At the DD-r2SCAN level, a substitutional Co impurity (Co_Si) in diamond cubic Si (net spin moment: 1 μB for charge 0, 2 μB for charge -1) (remark: may be a broken-symmetry spin state; such values missed their lab check) shows a vertical emission energy for radiative electron capture at charge state 0 of 0.45 eV, an E_abs for electron photoemission to the conduction band from q = -1 (vertical) of 0.69 eV, a vertical PL energy, valence band hole captured by the defect at q = -1 of 0.46 eV and an E_abs for hole photoemission to the valence band from q = 0 (vertical) of 0.70 eV. At the r²SCAN level, Sn on Hf's site next to a vacancy of O in monoclinic HfO2 (space group P21/c) (on the O site with 3 Hf neighbours at a mean 2.08 Å, net spin 0 μB at charge +2 and 1 μB at charge +1, in a metastable form at charge +1) (remark: one charge is never the lowest (negative U); the host also self-traps holes; such energies were too low in their lab check) shows a vertical PL energy, valence band hole captured by the defect at q = +1 of 1.07 eV and an E_abs for hole photoemission to the valence band from q = +2 (vertical) of 3.99 eV. According to HISS, the Fe interstitial (Fe_i) in beta-Si3N4 (net spin moment: 3 μB for charge +1, 2 μB for charge 0) (remark: such values missed their lab check) has a vertical emission energy for radiative electron capture at charge state +1 of 0.56 eV, an E_abs for electron photoemission to the conduction band from q = 0 (vertical) of 1.68 eV, a vertical PL energy, valence band hole captured by the defect at q = 0 of 4.95 eV and an E_abs for hole photoemission to the valence band from q = +1 (vertical) of 6.07 eV. At the HISS level, Ni at the Si position (Ni_Si) in 4H-SiC (Si_h site, net magnetic moment 1 μB when the charge is +1 and 2 μB when it is 0) (remark: such values missed their lab check) shows a vertical emission energy for radiative electron capture at charge state +1 of 2.90 eV, an E_abs for electron photoemission to the conduction band from q = 0 (vertical) of 3.52 eV, a vertical PL energy, valence band hole captured by the defect at q = 0 of 0.16 eV and an E_abs for hole photoemission to the valence band from q = +1 (vertical) of 0.78 eV. According to HSE06, Pd on Al's site in alpha-Al2O3 (space group R-3c) (net spin 0 μB at charge +1 and 1 μB at charge 0) (remark: such energies were too low in their lab check) has a vertical emission energy for radiative electron capture at charge state +1 of 3.77 eV, an E_abs for electron photoemission to the conduction band from q = 0 (vertical) of 6.49 eV, a vertical PL energy, valence band hole captured by the defect at q = 0 of 1.63 eV and an E_abs for hole photoemission to the valence band from q = +1 (vertical) of 4.34 eV. According to HSE06, a Sc–vacancy defect pair (Sc_Ga–Va_Ga) in hexagonal GaN (net spin moment: 1 μB for charge -2, 0 μB for charge -3) (remark: such energies were too low in their lab check) has a vertical emission energy for radiative electron capture at charge state -2 of 0.40 eV, an E_abs for electron photoemission to the conduction band from q = -3 (vertical) of 1.61 eV, a vertical PL energy, valence band hole captured by the defect at q = -3 of 1.60 eV and an E_abs for hole photoemission to the valence band from q = -2 (vertical) of 2.81 eV. According to r²SCAN, a vacancy of In in bixbyite In2O3 (space group Ia-3) (on the In site with 6 O neighbours at a mean 2.19 Å, net spin 0 μB at charge -1 and 1 μB at charge -2, in a metastable form at charge -1) (remark: one charge is never the lowest (negative U); a lower electronic state was found; less sure for a partly filled level; such energies were too low in their lab check) has a vertical emission energy for radiative electron capture at charge state -1 of 0.91 eV and an E_abs for electron photoemission to the conduction band from q = -2 (vertical) of 1.56 eV.